Simulation summary

When orthorhombic AlB3N4 (space group #44) (under 6 GPa) is calculated with PBE+D3(BJ), the CBM effective mass is 0.45 m0.

When tetragonal BaMgO6Sn2 (space group #123) is calculated with LAK (remark: doubtful: it includes the strain energy of another functional's geometry), the formation energy from the elements is -2.15 eV per atom.